Computed values

Sr2NiAuAl4 (Amm2) ((001) plane strained biaxially by -3%, remaining dimensions unchanged) was studied in DFT (r2SCAN), where its density of states within about 0.2 eV of the Fermi level equals 0.442 states/eV per atom and its mean in-plane stress, positive in tension equals -5.897 GPa.
Within DFT (r2SCAN), stannite Cu2ZnGeSe4 (I-42m) (+3% uniaxial strain along [110]) is found to have a mean transverse strain of -0.892 %.
Ba5Bi2OSe (P4/mmm) was studied in DFT (r2SCAN), where its bulk modulus equals 35 GPa.
Tl3AsS3 (R3m) (+1.6% biaxial strain in the (0001) plane, other dimensions held) was studied in GW (G0W0 from PBE), where its calculated smallest direct gap equals 1.463 eV.